Calculated properties

crystal  symmetry  case  functional  remark  result
ScAlGe  Cmcm  (010) surface, 9.8 Å film  HSE06  -  computed energy band gap 0.0 eV
Ta5Pd  P-1, No. 2  -  HSE06  -  electronic density of states near the Fermi level (within about 0.4 eV) 0.568 states/eV per atom
trirutile-type Li2TiF6  -  O-for-F substitution (OF) (site 1 of 2), 4.17% O-doped  GW (G₀W₀@r²SCAN)  -  computed largest spacing between adjacent energy levels near the Fermi level 4.962 eV; computed highest occupied to lowest unoccupied eigenvalue gap 4.962 eV
CuBi3O6 (110) surface  P2/m, No. 10  slab thickness = 12.6 Å  optB86b-vdW  -  EA 5.0 eV
NdTiGe  P4/nmm, No. 129  -  PBEsol  -  magnetic moment per atom 1.3 μB/atom
Ca2ZrPd9  P4/mmm, No. 123  neutral native Zr interstitial (Zr_i), 24-site supercell, all Δμ = 0 relative to the elemental phases  optB88-vdW  doubtful: it includes the strain energy of another functional's geometry  defect formation enthalpy ΔHf 2.6 eV
Nb6VPt (100) surface  I4/mmm, No. 139  slab thickness = 6.8 Å  r²SCAN+SOC  -  electronic density of states near the Fermi level (within about 0.2 eV) 1.125 states/eV per atom
IrCu3  R-3m, No. 166  -  MACE-MPA-0 (machine-learned potential)  -  lowest zone-center optical phonon frequency (negative if imaginary) 65.34 cm^-1
Ba3MgAg2  P4/mmm  (110) surface, 5.7 Å film  HSE06  -  electronic density of states near the Fermi level (within about 0.2 eV) 0.804 states/eV per atom
In3AlAs4  P3m1, No. 156  -  r²SCAN+rVV10  -  formation enthalpy -0.4 eV atom⁻¹
ZnS  P3m1, No. 156  Ru-for-Zn substitution (RuZn) (site 5 of 8), 1/24 substitution  PBEsol  -  total spin magnetic moment of the cell 2 μ_B; largest on-site spin moment 1.085 μ_B
TiNbCo5Al  P4/mmm, No. 123  neutral vacancy on the Ti sublattice (VTi), calculated in a cell of 32 atoms  r2SCAN  -  electronic density of states near the Fermi level (within about 0.4 eV) 0.517 states/eV per atom; spin polarisation in the vicinity of the Fermi level -42.83 %; total spin magnetic moment of the cell 7.269 μ_B; largest on-site spin moment 1.397 μ_B
MgSc2Pt2  P4/mbm, No. 127  -  r2SCAN  -  formation enthalpy -1.1 eV atom⁻¹
PdCu6  R-3m, No. 166  Zn-for-Cu substitution (ZnCu) (site 3 of 3), 1/24 substitution  PBEsol  -  electronic density of states near the Fermi level (within about 0.4 eV) 0.304 states/eV per atom
Mo4TeS7  R3m  -  SG4  -  electron effective mass m* 0.69 m_e
W5Mo3 (110) surface  P4/mmm, No. 123  slab thickness = 6.7 Å  HSE06  -  computed energy band gap 0.0 eV